## hydroxylated (-111) face of monoclinic-phase ZrO<sub>2</sub> bearing 4.5 bridging OH groups per square nanometer, surface Zr atom (bonded to 6 O, and to O of the adsorbate; 1.6 Å below the adsorbate-free surface's top heavy atom) beside adsorbed atomic O, coverage 0.75 per nm²
r2SCAN on r2SCAN+rVV10 geometries results
remark: a bond of the surface opens
ground-state Bader charge of Zr: 2.62 e
Zr Bader charge (core-hole state, incl. hole charge): 2.67 e

## non-crystalline In-Zn oxide of metal composition In:Zn = 1:3, O atom (neighbours Zn at 1.91 Å (which has 3 O), Zn at 1.98 Å (4 O), Zn at 2.10 Å (4 O), In at 2.36 Å (5 O); 2.61 Å from the defect) at an O vacancy (charge 0; the missing O was bonded to 2 In and 2 Zn; nearest metals Zn at 1.8 Å, In at 2.2 Å, In at 2.2 Å, Zn at 2.4 Å and Zn at 3.1 Å)
r2SCAN ΔSCF results
remark: not checked against measurements; a learned potential made the glass; it may ionize in a larger cell
O 1s core-level shift (CLS) from the mean O binding energy in the pristine film: 0.39 eV

## ordered Mg<sub>0.75</sub>Cd<sub>0.25</sub>Te in P-43m, Er<sub>Cd</sub>, an ordered alloy, with chemical potentials relative to the elements of 0 eV for Er and 0 eV for Cd
r2SCAN+rVV10 with HSE06 band edges results
remark: the guest's 4f shell is frozen; not checked against measurements
E<sub>form</sub> at the VBM (q = +1): -2.94 eV
E<sub>form</sub> at the VBM (q = -1): 2.80 eV
energy of defect formation with the Fermi level at the gap centre: -1.57 eV

## Ir(111) with no preadsorbed species, band of the bend of IrH bonded to 9 Ir (the lower in wavenumber of 2 such; one mode per cell) at the reacting site after the step H2O → OH* + H* (H2O dissociates at a bond to H), 1.0 nm² cell
rev-vdW-DF2 results
remark: not checked against measurements; the product may have lower forms
infrared intensity per cell for polarization perpendicular to the surface: 0.0 km/mol

## bare (111)-oriented palladium surface, ordered monolayer of the carboxylic acid C9H18O2 (R-COOH → RCOO* + ½ H2, R = octyl), 4.36 molecules per nm², 2 per cell
r2SCAN+rVV10 on rev-vdW-DF2 geometries results
remark: not checked against measurements; r2SCAN+rVV10's magnetism here may be an artefact
per-molecule reaction energy ΔE<sub>r</sub> (from the uncoated surface and gaseous reactant, ΔE<sub>r</sub> < 0 favorable): -1.06 eV
surface work function prior to functionalisation: 5.34 eV

## non-crystalline In–Ga–Zn oxide with [In]:[Ga]:[Zn] = 10:1:1, In atom (with a share of the trapped electrons; neighbours O at 2.09, 2.21, 2.32 and 2.38 Å; nearest metal In at 3.03 Å; 2.85 Å from the defect) at interstitial H (charge -1; as a hydroxyl; nearest metals Zn at 2.5 Å, In at 2.6 Å, In at 2.8 Å, In at 2.9 Å and In at 3.3 Å)
r2SCAN meta-GGA results
remark: such values missed their lab check, which had only other elements; a learned potential made the glass; it may ionize in a larger cell; metals trap two of the electrons, and in HSE06 such forms are almost never as stable as charge +1
¹¹⁵In quadrupolar coupling constant C_Q: -387 MHz
asymmetry parameter η of the electric field gradient tensor: 0.27

## wurtzite GaN in P63mc, Ge on Ga's site next to interstitial N, net spin 1 μB at charge +1 and 0 μB at charge 0
DD-r2SCAN results
(+1/0) thermodynamic transition level above the valence band edge: 2.07 eV
(+1/0) thermodynamic transition level below the conduction band edge: 1.62 eV

## non-crystalline Ga-Zn oxide of metal composition Ga:Zn = 1:1, O atom (neighbours Ga at 1.88 Å (which has 5 O), Zn at 1.91 Å (4 O), Zn at 1.98 Å (5 O), Zn at 2.34 Å (5 O)), defect-free, quenched sample 4
LAK ΔSCF on r2SCAN geometries results
remark: not checked against measurements; a learned potential made the glass
O 1s core-level shift (CLS) from the mean O binding energy in the pristine film: -0.34 eV

## H2O2 + AlCl2(AsH2)(H2O) reaction yielding H2O + AlCl2(OAsH2)(H2O) in water, undissociated molecules at 1 mol/L in pure water, no explicit solvent
ωB97M-V/SMD//B3LYP-D4 results
remark: checked against only a few measurements
Gibbs free energy change for the reaction at 25 °C: -397.5 kJ mol⁻¹
electronic energy change of the reaction: -410.5 kJ mol⁻¹

## H<sub>2</sub>(ads) → 2 H(ads) on Al/Sc-terminated Al<sub>3</sub>Sc(111), Cl precoverage 8.6 nm⁻², 1.16 nm² cell
optB88-vdW//rev-vdW-DF2 results
remark: not checked against measurements
surface reaction energy ΔE, each adsorbate in its own cell: -0.51 eV

## Si0.5Ge0.5(100), with OH on each dimer's Si and H on its Ge, on alternate sides of the row, C atom (in C5H2F6O2; bonded to H and 2 C) of reacted hexafluoroacetylacetone (enol) (inserted into a surface Ge-Si bond), coverage 0.82 per nm²
HSE06 ΔSCF on r2SCAN+rVV10 geometries results
remark: its lab check passed, but had no case like this; one random arrangement of the alloy; other products may be lower
E<sub>B</sub>(C 1s) (adsorbate-free surface E<sub>vac</sub> = 0, calibrated to one experimental line): 289.06 eV

## cubic diamond (carbon), substitutional manganese atom, charge +1, spin 1, about C3v symmetry, nucleus: Mn with 12 C at 1.77 to 2.56 Å, part of the defect and with the most spin
DD-PBE0 on HSE06 geometries results
remark: transition-metal guests' couplings missed their lab check; the orbital term is left out, and may be large
⁵⁵Mn Fermi contact parameter: -24.8 MHz
⁵⁵Mn dipolar HFC constant (A∥ − A<sub>iso</sub>)/2: 1.17 MHz